Simulation summary

Al7 B1 N8 (#8), iron atom occupying a boron lattice site, chemically ordered alloy by HSE06 → distance from the Fe atom to its nearest neighbour, N (charge +1) 1.90 Å, displacement of the Fe atom from the lattice site (charge +1) 0.10 Å, distance from the Fe atom to its nearest neighbour, N (charge 0) 1.96 Å, displacement of the Fe atom from the lattice site (charge 0) 0.08 Å, distance from the Fe atom to its nearest neighbour, N (charge -1) 2.06 Å, displacement of the Fe atom from the lattice site (charge -1) 0.10 Å